Simulation summary

Within ωB97M-V/SMD//B3LYP-D4, the aqueous cleavage of the In-As bond of In(OH)2(H2O)-AsH2 (a cluster model of InAs) by HF (no further explicit waters, etchant at 1 mol/L, a path on which the metal first binds the new group) (remark: this method missed its lab check; includes the metal's uptake of water; the metal may hold too few waters) is found to have an electronic energy of the reactant complex relative to the separated reactants of -74.4 kJ/mol, an electronic energy of the first transition state relative to the separated reactants (2 H transfers) of 34.8 kJ/mol, an electronic energy of the first intermediate relative to the separated reactants (with the bond whole and no new group other than water on the metal) of 0.8 kJ/mol, an electronic energy of the second transition state relative to the separated reactants (In-F forms and H transfer) of 14.1 kJ/mol, an electronic energy of the second intermediate relative to the separated reactants (with the bond whole and a new group other than water on the metal) of -27.8 kJ/mol and an electronic energy of the third transition state relative to the separated reactants (In-As breaks) of -7.5 kJ/mol.
the wet-etch step in which aqueous F⁻ breaks the Ge-Si bond of the SiGe cluster model GeH₂F-SiH₃ (3 further explicit waters, etchant at 1 mol/L, direct path with no adduct) was studied in ωB97M-V/SMD//B3LYP-D4 (remark: this method missed its lab check), where its electronic energy of the reactant complex relative to the separated reactants equals -26.1 kJ/mol, its electronic energy of the first transition state relative to the separated reactants (Ge-F forms, Ge-O forms and Ge-Si breaks) equals 92.8 kJ/mol, its electronic energy of the intermediate relative to the separated reactants (with the bond broken and a new group on the center) equals 69.8 kJ/mol, its electronic energy of the second transition state relative to the separated reactants (H transfer) equals 81.2 kJ/mol and its electronic energy of the product complex relative to the separated reactants equals -69.7 kJ/mol.
Within ωB97M-V/SMD//B3LYP-D4, the aqueous cleavage of the Ga-O bond of Ga(OH)2(H2O)-OGa(OH)2(H2O) (a cluster model of Ga2O3) by HBr (3 further explicit waters, etchant at 1 mol/L, its parts already together, a path on which the metal first binds the new group) (remark: this method missed its lab check; includes the metal's uptake of water; the metal may hold too few waters; forms with a further bridge, which can be much lower, were left out) is found to have an electronic energy of the reactant complex relative to the separated reactants of -120.0 kJ/mol and an electronic energy of the first transition state relative to the separated reactants (Ga-Br forms and H transfer) of -104.2 kJ/mol.
Within ωB97M-V/SMD//B3LYP-D4, the H₃PO₄-promoted aqueous-phase hydrolysis of the Ge-Si linkage in the Ge(OH)₃-SiH₃ cluster representing SiGe (3 further explicit waters, etchant at 1 mol/L, direct path with no adduct) (remark: this method missed its lab check) is found to have an electronic energy of the reactant complex relative to the separated reactants of -44.9 kJ/mol, an electronic energy of the transition state relative to the separated reactants (Ge-O forms, Ge-Si breaks and 3 H transfers) of 130.2 kJ/mol and an electronic energy of the product complex relative to the separated reactants of -51.8 kJ/mol.